{"formula": "coherent, periodic (110) multilayer of perovskite-phase SrTiO3 and SrZrO3", "case": "1 and 1 cation planes in turn, stress-free, space group P21, pseudocubic axes a ≤ b, single domain at 0 K and fixed strain", "xc": "DFT-PBEsol", "remark": "the same calculation in r2SCAN+rVV10 missed its lab check; the cell is polar, so this may be a frozen ferroelectric's response; omits the quantum motion that keeps real SrTiO3 non-polar", "average total (electronic + ionic) dielectric constant": 46.7, "static ε_r normal to the layers": 64.3, "ε_a(0)": 58.0, "static permittivity in the b direction": 54.7, "static dielectric tensor component ε_cc": 27.4}
{"formula": "threefold-coordinated Al with a dangling bond (bonded to three N) near Si3N4/Al0.25Ga0.75N interfaces on polar Al0.25Ga0.75N faces", "case": "0.7 Å into the Al0.25Ga0.75N from interface 1, the metal face, (0001), of Al0.25Ga0.75N against Si3N4", "xc": "DFT-HSE06", "remark": "one site in one model; one charge is only metastable; this method failed its lab check on Si and SiC", "defect transition level above the valence band of Al0.25Ga0.75N for charge -1 → 0, without lattice relaxation after the transition [eV]": 3.36, "ionic relaxation energy in charge state 0 after a vertical transition from charge state -1 [eV]": 0.65, "configuration-coordinate difference ΔQ between the 0 and -1 charge states [amu^½ Å]": 1.6}
{"formula": "the transition state of the gas-phase addition WOCl4 + BCl3 → W(BCl2O)Cl5", "case": "singlet path, step 1 of 2", "xc": "ωB97X-D3(BJ)", "absolute frequency of the imaginary mode [cm-1]": 213, "Hirshfeld fragment charge (first reactant) [e]": -0.04}
{"formula": "TaSi2", "sg": "P6222", "case": "off-center N on Ta's site", "xc": "DFT-r2SCAN", "remark": "another form has nearly the same energy", "relaxation volume V_rel calculated with a supercell of 243 lattice sites [Å³]": 1.1, "shortest defect–Si distance [Å]": 1.72, "N defect-atom offset from the site center, Δr [Å]": 1.42, "Q_Bader(N), defect atom [e]": -2.13}
{"formula": "the reaction Mo(CH2CHCHCH2)3(g) + 3/2 (CH3)3CNH2(g) → Mo(s) + 3/2 CH3C(CH2)CH3(g) + 3 CH3CHCH2(g) + 3/2 CH3CN(g)", "xc": "optB88-vdW//rev-vdW-DF2", "remark": "this method missed its lab check, putting depositions too far uphill", "reaction energy without zero-point or thermal corrections [eV]": 0.57, "thermodynamic driving force as ΔG of reaction at 200 °C, each gas at 1 bar [eV]": -3.01, "thermodynamic driving force as ΔG of reaction at 300 °C, each gas at 1 bar [eV]": -3.70, "thermodynamic driving force as ΔG of reaction at 400 °C, each gas at 1 bar [eV]": -4.38}
{"formula": "AuTe2I", "sg": "Pmma, No. 51", "case": "r2SCAN structure, axes b < c < a", "xc": "r²SCAN+SOC + Boltzmann transport with a constant mean free path", "remark": "the same calculation in r2SCAN missed its lab check; without dispersion, so weakly bound layers or chains may lie too far apart; its Fermi surface is small, so slight doping could change this greatly; so anisotropic that a polycrystal's value can lie far from the mean", "ordinary R_H at 295 K (H ∥ a, low-field limit, negative if electron-like) [×10⁻¹⁰ m³/C]": 56.9, "ordinary Hall coefficient for B ∥ b and ω_cτ ≪ 1 at 295 K (R_H < 0 for electrons) [×10⁻¹⁰ m³/C]": -309, "295 K low-field ordinary Hall coefficient (B along c, electrons negative, holes positive) [×10⁻¹⁰ m³/C]": -72.5, "orientationally averaged weak-field ordinary Hall coefficient at 295 K [×10⁻¹⁰ m³/C]": -108}
{"formula": "CuAu-I ordered InGaAs2", "sg": "P-4m2", "case": "vacancy of As, In and Ga in alternate (001) planes (the real alloy is mostly random), charge +1, atom: Ga with 3 As at 2.40 to 2.41 Å, 3.0 Å from the defect", "xc": "PBEsol ΔSCF on r²SCAN geometries", "remark": "such values missed their lab check, which had only other elements; one k-point can split like atoms by about 0.3 eV", "Ga 2p core-electron binding energy shift (ΔCEBE) relative to the pristine lattice [eV]": 0.57}
{"formula": "Si(100)-(2×1) slab with one H per dimer atom, after 5.1 HCl molecules per nm² are adsorbed", "case": "1.18 nm² cell", "xc": "r²SCAN+rVV10", "remark": "a rebuilt layer, which a real surface needn't reach; this method missed its lab check on level shifts", "E_vac(modified) − E_vac(unmodified), each relative to the potential deep in the slab [eV]": 0.56}
{"formula": "SiO2(101) (α-cristobalite, 4.9 single silanols/nm²)", "case": "band of the O-H stretch of hydrogen-bonded OH bonded to Si (the higher in wavenumber of 2 such; one mode per cell) at the reacting site after the step O-H* + SiMe2(NMe2)2 → O-SiMe2(NMe2)* + HNMe2, 1.6 nm² cell", "xc": "DFT-PBEsol", "remark": "not checked against measurements; the product may have lower forms", "per-cell infrared absorption intensity for light polarized normal to the surface [km/mol]": 0.2}
{"formula": "SiH2Cl2 on Si-terminated C54 TiSi2(111) with 10.3 preadsorbed Cl atoms per nm²", "case": "1.36 nm² cell", "xc": "optB88-vdW//rev-vdW-DF2", "remark": "the same calculation in rev-vdW-DF2 missed its lab check on clean surfaces; the surface itself rearranges; the layer rearranges into a lower form than its reference; an adsorbed state may be short-lived; the layer has a lower arrangement that the search missed; may include a further rebuilding of the surface", "ΔE_ads (negative for stable adsorption) [eV]": -0.39}
{"formula": "titanium mononitride", "sg": "Fm-3m, No. 225", "case": "freestanding (100) thin film (t = 0.64 nm), 3 atomic layers, with 5.6 N atoms/nm² adsorbed in an ordered layer on the top face, 300 K, current along [001]", "xc": "PBEsol on rescaled r²SCAN geometries", "remark": "not checked against measurements", "ballistic Landauer conductance per unit width at μ − E_F = -0.2 eV [G₀/nm]": 5.71, "ballistic Landauer conductance per unit width at μ − E_F = -0.1 eV [G₀/nm]": 6.76, "ballistic Landauer conductance per unit width at μ − E_F = +0.1 eV [G₀/nm]": 6.84, "ballistic Landauer conductance per unit width at μ − E_F = +0.2 eV [G₀/nm]": 7.56}
{"formula": "non-crystalline InGaZnO4", "case": "O atom (bonded to 2 In and 2 Zn; 3.88 Å from the defect) at interstitial H (charge +1; as a hydroxyl; nearest metals In at 2.6 Å, In at 2.6 Å, In at 2.8 Å, Ga at 3.3 Å and In at 3.3 Å)", "xc": "DFT-r2SCAN", "remark": "not checked against measurements; a learned potential made the glass; without the cell's charged background, about 0.2 eV higher per unit of positive charge; with the core hole its sign may differ", "O 1s BE shift (initial state only) vs. mean O BE of the defect-free film [eV]": 0.78, "initial-state O 1s core-level binding energy shift relative to the same atom in the defect-free structure [eV]": 0.19}
{"formula": "EtCp-covered Ru(10-15) surface (1.8 ligands/nm²) with one O adatom added", "case": "1.69 nm² cell", "xc": "rev-vdW-DF2", "remark": "this method missed its lab check on clean surfaces", "energy of formation from H2O(g) and H2(g) [eV]": -1.00}
{"formula": "amorphous 3:1:2 indium-gallium-zinc oxide", "case": "O atom (bonded to 2 In and 2 Zn; to 3 In and 1 Zn without the defect; 2.53 Å from the defect) at an O vacancy holding one H (charge -1; as H on metal; the missing O was bonded to 3 In and 1 Zn; nearest metals In at 1.7 Å, In at 2.1 Å, In at 2.5 Å, In at 2.7 Å and Zn at 3.7 Å)", "xc": "HSE06 on r²SCAN geometries", "remark": "such values missed their lab check; a learned potential made the glass; it may ionize in a larger cell; metals trap two of the electrons, and in HSE06 such forms are almost never as stable as charge +1", "¹⁷O QCC (C_Q) [MHz]": 2.90}
{"formula": "polar orthorhombic (Pca21) ZrO2 with Mg on 3.12% of the cation sites and compensating vacancies on 1.56% of the O sites", "case": "(111) film at +2% biaxial strain, one quasi-random Zr31MgO63 cell", "xc": "DFT-r2SCAN", "remark": "not checked against measurements", "cell parameter a [Å]": 5.331, "b-axis length [Å]": 5.113, "lattice constant c [Å]": 5.134}
{"formula": "sinoite (disilicon dinitride oxide)", "case": "point defect V_Si, net spin 1 μB at charge -1 and 0 μB at charge -2, in a metastable form at charge -2", "xc": "HISS", "remark": "one charge is never the lowest (negative U); from an extrapolated curve; such barriers missed their lab check, and real ones can be far lower", "classical thermal barrier for hole capture from the 1D configuration-coordinate model, starting charge state -2 [eV]": 0.83}